## an O vacancy with 2 N in place of 2 O beside it near the interface of amorphous HfO2 on amorphous In2O3, 1.0 Å into the amorphous HfO2 from interface 1
DFT-r2SCAN results
remark: one site in one model; a metastable level in HSE06; involves a charge at which two N have bonded as N2 or its anion; a nearby site is lower; a lower state of another sort isn't counted; the defect moves or rebonds away from this site; includes a wider rearrangement of the stack; the same calculation in HSE06 missed its lab check
defect level (+4/+3) above EV of a-In₂O₃: 0.75 eV